crystal; symmetry; method; result; observed
rhombohedral CaSiF6; R-3; r²SCAN; formation energy per atom -3.77 eV per atom; CaSiF6 (tetragonal): formation enthalpy -2824 kJ/mol (298.15 K)
trigonal SiOS3; P31; r2SCAN+rVV10; "shear elastic modulus 5 GPa; Young's modulus E 13 GPa"; -